{"compound": "TiF4* → TiF3* + F* on Al-terminated Al3Ti(110) with 17.1 Al/nm² preadsorbed", "system": "surface cell area 1.4 nm²", "method": "optB88-vdW//rev-vdW-DF2", "remark": "the same calculation in rev-vdW-DF2 missed its lab check on clean surfaces' barriers; a structure isn't fully relaxed; DFT didn't follow the whole path", "barrier height from the adsorbed reactant to the transition state [eV]": 0.09, "transition-state energy relative to the gas-phase reactant [eV]": -0.50}
{"compound": "CH3CCHC(CH3)O* → CH3CCHCCH3* + O* on Al/Cu-terminated θ-CuAl2(101)", "method": "rev-vdW-DF2", "remark": "this method missed its lab check; the surface itself rearranges", "barrier height from the adsorbed reactant to the transition state [eV]": 0.63}
{"compound": "the reaction Mo(C6H6)2* → Mo(cyclo[CCHCHCHCHCH])(C6H6)* + H* on Mo(321) precovered with 6.6 CO per nm²", "system": "1.67 nm² cell", "method": "RPBE//rev-vdW-DF2", "remark": "a bond is so stretched that an adsorbate may be little more than its pieces; the reactant is unbound in this method, so this means little", "barrier height from the adsorbed reactant to the transition state [eV]": 0.76}
{"compound": "dissociation of adsorbed N(CH3)2 into adsorbed CH3NCH2 and H on Pt(111)", "method": "optB88-vdW//rev-vdW-DF2", "remark": "the same calculation in rev-vdW-DF2 missed its lab check", "barrier height from the adsorbed reactant to the transition state [eV]": 0.42}